r2SCAN+rVV10 run on a single Ta adatom on Ir(111) under 3% of biaxial compression finished: shortest distance to an Ir atom at the most stable adsorption site = 2.38 Å, vertical adatom height in the most favourable adsorption site, referenced to the clean surface's outermost atom = 1.93 Å, Bader partial charge at the energetically preferred site = 1.22 e, absolute value of the Hirshfeld-projected spin moment on the adatom, most stable site = 0.00 μ_B, hcp versus fcc hollow energy difference, hcp minus fcc = -0.176 eV